DFT results

Q: What does DFT-r2SCAN give for KNaI2 (R-3m) (+3% biaxial strain in the (0001) plane)?
A: The total energy per atom referenced to zero strain is 4.061 meV/atom and the average in-plane stress (tensile positive) is 0.501 GPa.

Task: estimate the DFT-PBE result for RbKLa2Te4 (C2/m) (+0.5% uniaxial strain along [001]).
Answer: total energy per atom referenced to zero strain 0.105 meV/atom and tension-positive uniaxial stress 0.177 GPa

Task: estimate the DFT-r2SCAN result for TlInP2 (R3m) (+2% biaxial strain in the (11-20) plane).
Answer: total energy per atom referenced to zero strain 7.790 meV/atom and average in-plane stress (tensile positive) 2.311 GPa

Task: estimate the MACE-MPA-0 (machine-learned potential) result for Pb4Sn3Te7 (C2/m) (ε_[100] = +3%, uniaxial).
Answer: total energy per atom referenced to zero strain 6.426 meV/atom and tension-positive uniaxial stress 1.958 GPa

Q: What does Stillinger-Weber (force field) give for a two-dimensional structure of WMoS4 (in-plane strain: +2.25%, biaxial)?
A: The total energy per atom referenced to zero strain is 12.14 meV/atom and the mean in-plane 2D stress (positive = tensile) is 2.904 N/m.

Task: estimate the SevenNet-0 (machine-learned potential) result for KAuS (Cmcm) (ε_[001] = -1.6%, uniaxial) (remark: doubtful: it relaxed to a cell whose proportions differ from the given one's by over 8%).
Answer: total energy per atom referenced to zero strain 0.163 meV/atom and tension-positive uniaxial stress -0.094 GPa

Task: estimate the PET-MAD-S 1.6+D3(BJ) (machine-learned potential) result for SiGeO4 (Cmmm) (-0.75% biaxial strain in the (001) plane).
Answer: total energy per atom referenced to zero strain 1.430 meV/atom and average in-plane stress (tensile positive) -3.672 GPa

Q: What does GFN1-xTB (tight binding) give for C (Fmmm) (+4.5% [010]/[001] shear strain)?
A: The total energy per atom referenced to zero strain is -0.035 meV/atom and the shear stress τ is -0.024 GPa.

Q: What does GFN1-xTB (tight binding) give for Al5PAs4 (R3m) (+1% biaxial strain in the (0001) plane, other dimensions held)?
A: The total energy per atom referenced to zero strain is 2.117 meV/atom and the average in-plane stress (tensile positive) is 1.529 GPa.

Task: estimate the PET-OMAD-S (machine-learned potential) result for AgInBi2 (Immm) (+2% biaxial strain in (001), no Poisson relaxation).
Answer: total energy per atom referenced to zero strain 7.937 meV/atom and average in-plane stress (tensile positive) 2.234 GPa

Task: estimate the DFT-PBEsol result for Na6PBi (P-6m2) (under biaxial strain of +1.5% in the (0001) plane).
Answer: total energy per atom referenced to zero strain 1.593 meV/atom and average in-plane stress (tensile positive) 0.820 GPa

Q: What does r²SCAN+D3(BJ) give for Te (Pm-3m) (+4.5% shear strain between [110] and [001]) (remark: doubtful)?
A: The total energy per atom referenced to zero strain is 1.066 meV/atom.

Task: estimate the PET-OMat-S (machine-learned potential) result for Ge4Si5C5 (Cm) (under uniaxial strain of -3.6% in the [100] direction, other dimensions fixed).
Answer: total energy per atom referenced to zero strain 12.64 meV/atom and tension-positive uniaxial stress -8.328 GPa

Task: estimate the DFT-PBE result for In2ScGaO6 (R3) (ε_[11-20] = -2.4%, uniaxial).
Answer: total energy per atom referenced to zero strain 4.415 meV/atom and tension-positive uniaxial stress -4.668 GPa

Q: What does CHGNet 0.3.0 (machine-learned potential) give for Ta2GeTe (Imm2) (+1.5% biaxial strain in the (010) plane) (remark: doubtful: it relaxed to a cell whose proportions differ from the given one's by over 8%)?
A: The total energy per atom referenced to zero strain is 3.391 meV/atom and the average in-plane stress (tensile positive) is 1.578 GPa.

Task: estimate the rev-vdW-DF2 result for WMoO6 (P21/m) (under biaxial strain of +0.75% in the (001) plane).
Answer: total energy per atom referenced to zero strain 1.217 meV/atom and average in-plane stress (tensile positive) 2.142 GPa

Q: What does DFT-PBEsol give for Cs2PtI6 (Fm-3m) (+2.4% biaxial strain in the (111) plane)?
A: The total energy per atom referenced to zero strain is 2.908 meV/atom and the average in-plane stress (tensile positive) is 0.453 GPa.

Task: estimate the MACE-MPA-0 (machine-learned potential) result for LiAg2 (Fd-3m) (under biaxial strain of -2% in the (001) plane).
Answer: total energy per atom referenced to zero strain 3.222 meV/atom and average in-plane stress (tensile positive) -1.328 GPa

Q: What does MACE-MPA-0 (machine-learned potential) give for HfTiC (R3m) (+0.5% biaxial strain in the (0001) plane)?
A: The total energy per atom referenced to zero strain is 0.777 meV/atom and the average in-plane stress (tensile positive) is 1.680 GPa.

Q: What does PET-OMAD-S (machine-learned potential) give for TiNbN2 (P-6m2) (ε_[0001] = +1%, uniaxial)?
A: The total energy per atom referenced to zero strain is 1.362 meV/atom and the tension-positive uniaxial stress is 4.514 GPa.

Q: What does PET-MAD-S 1.6 (machine-learned potential) give for WMo3N4 (P-3m1) (-2.25% uniaxial strain along [0001], other dimensions held)?
A: The total energy per atom referenced to zero strain is 9.225 meV/atom and the tension-positive uniaxial stress is -13.44 GPa.

Task: estimate the DFT-PBE result for a two-dimensional structure of HfTi2Se6 (uniaxial strain εyy = +2.4%, y in-plane and ⊥ shortest lattice vector).
Answer: total energy per atom referenced to zero strain 3.209 meV/atom and in-plane uniaxial stress (+ tensile, − compressive) 1.288 N/m

Task: estimate the DFT (LDA) result for InTe (P63/mmc) (+1.6% uniaxial strain along [11-20], other dimensions held).
Answer: total energy per atom referenced to zero strain 1.601 meV/atom and tension-positive uniaxial stress 0.931 GPa

Q: What does DFT-PBEsol give for Nb5N6 (P63/mcm) (-2% biaxial strain in the (11-20) plane)?
A: The total energy per atom referenced to zero strain is 16.91 meV/atom and the average in-plane stress (tensile positive) is -12.47 GPa.

Task: estimate the Stillinger-Weber (force field) result for Zn5S3Se2 (R3m) (ε_[1-100] = +2%, uniaxial).
Answer: total energy per atom referenced to zero strain 2.203 meV/atom and tension-positive uniaxial stress 1.692 GPa

Task: estimate the PET-OMat-S (machine-learned potential) result for a two-dimensional structure of CdI2 (in-plane strain: +2.25%, biaxial).
Answer: total energy per atom referenced to zero strain 5.022 meV/atom and mean in-plane 2D stress (positive = tensile) 0.628 N/m

Task: estimate the MACE-MPA-0 (machine-learned potential) result for Hf2ZrTiO8 (P-42m) (-1.2% biaxial strain in the (001) plane).
Answer: total energy per atom referenced to zero strain 4.332 meV/atom and average in-plane stress (tensile positive) -5.350 GPa

Q: What does DFT-PBE give for a sheet of InSe (+1.6% uniaxial strain in its plane, at right angles to a shortest lattice vector)?
A: The total energy per atom referenced to zero strain is 1.293 meV/atom and the in-plane uniaxial stress (+ tensile, − compressive) is 0.717 N/m.

Task: estimate the DFT (LDA) result for Cu3Sn (P63/mmc) (under biaxial strain of -1% in the (0001) plane) (remark: doubtful).
Answer: total energy per atom referenced to zero strain 1.644 meV/atom

Q: What does PET-OMat-S (machine-learned potential) give for bcc Fe (Im-3m) (under biaxial strain of +3% in the (001) plane)?
A: The total energy per atom referenced to zero strain is 13.88 meV/atom and the average in-plane stress (tensile positive) is 6.312 GPa.

Task: estimate the DFT-r2SCAN result for Hf4Ti3N7 (R-3m) (+4.5% uniaxial strain along [0001], other dimensions held) (remark: doubtful).
Answer: total energy per atom referenced to zero strain 30.50 meV/atom

Q: What does PBE+D3(BJ) give for InGa3Te4 (P3m1) (under biaxial strain of +1% in the (0001) plane)?
A: The total energy per atom referenced to zero strain is 1.400 meV/atom and the average in-plane stress (tensile positive) is 0.748 GPa.